## LaMgO6SrTa [Pc, #7], v_La
r²SCAN with HSE06 band edges results
number of unpaired electrons (q = +3): 0.00
number of unpaired electrons (q = +2): 1
number of unpaired electrons (q = +1): 0.00
number of unpaired electrons (q = -2): 1
number of unpaired electrons (q = -3): 0.00